amorphous HfO2 with 6.7 OH/nm², reaction O-H* + Hf(NMe2)4 → O-Hf(NMe2)3* + HNMe2 (Hf(NMe2)4 = tetrakis(dimethylamido)hafnium) at a full inhibitor layer of octylphosphonic acid (bound by OctPO3H2 + OH* → PC8H17O3* + H* + H2O; 5.0 per nm²), 1.19 nm² cell, gas at 10 Pa
functional: transition-state theory on rev-vdW-DF2//r2SCAN+rVV10
remark: not checked against measurements; from a constrained structure, not a true saddle; one patch of a glass that a learned potential made; the reference layer relaxed to a lower form; with estimated vibrations
log10 of the rate constant of the reaction from the adsorbed state in s⁻¹ (250 °C): -146.6